HfSiO4 in I41/amd, Cu on Hf's site, charge -1, spin 1, about C2v symmetry, nucleus: Si with 4 O at 1.63 Å, 3.39 Å from the atom with the most spin, mean of 2 alike | HSE06 (remark: the isotropic part lacks core polarization) | ²⁹Si A-tensor principal component of least magnitude -0.81 MHz | ²⁹Si A-tensor principal component of second-largest magnitude -1.05 MHz | largest-magnitude principal value of the ²⁹Si hyperfine tensor -3.50 MHz
the reaction SiICH3* → SiCH3* + I* on Si/Ti-terminated Ti5Si3(0001) | harmonic transition-state theory on RPBE//rev-vdW-DF2 (remark: the program warned about an electronic state; the saddle is mainly another motion than the bond's breaking) | log10(k1/s⁻¹), forward step, T = 200 °C 7.1 | log10(k1/s⁻¹), forward step, T = 300 °C 8.1 | log10(k1/s⁻¹), forward step, T = 400 °C 8.8 | log10 of the site-normalized backward rate constant in s⁻¹ at unit coverages, 300 °C -0.1
polar orthorhombic (Pca21) Hf0.25Zr0.75O2 with Mg on 3.12% of the cation sites and compensating vacancies on 1.56% of the O sites, stress-free, one quasi-random Zr24Hf7MgO63 cell | PBEsol | εr^S (static, mean) 25.3 | long-axis (a) static dielectric constant, strain-clamped 21.7 | ε22^S (static) 27.2 | εc at fixed strain (static, polar axis) 27.0
MgO in Fm3̄m, pair made of Sc replacing Mg and a vacancy on the O sublattice, charge 0, spin 1/2, about C2v symmetry, nucleus: Mg with 5 O at 2.10 to 2.12 Å, 4.08 Å from the atom with the most spin | PBEsol on HSE06 geometries (remark: the isotropic part lacks core polarization) | ²⁵Mg isotropic hyperfine coupling constant 5.05 MHz | axial component b of the ²⁵Mg hyperfine tensor (A∥ = A_iso + 2b) 0.15 MHz